Computed values

amorphous InGaZnO4 of low density (5.24 g/cm³), In atom (with a share of the trapped electrons; neighbours O at 2.15, 2.16, 2.21, 2.34 and 2.50 Å; nearest metal In at 3.04 Å; 3.4 Å from the defect) at an O vacancy holding one H (charge -1; as H on metal; the missing O was bonded to 1 In, 1 Ga and 1 Zn; nearest metals Ga at 1.8 Å, Zn at 2.1 Å, In at 2.3 Å, Zn at 2.9 Å and Zn at 3.2 Å)
functional: r2SCAN meta-GGA
remark: such values missed their lab check, which had only other elements; a learned potential made the glass; it may ionize in a larger cell; metals trap two of the electrons, and in HSE06 such forms are almost never as stable as charge +1; the sign means little, as η is near 1
indium-115 quadrupolar coupling C_Q: 162 MHz
η (EFG): 0.91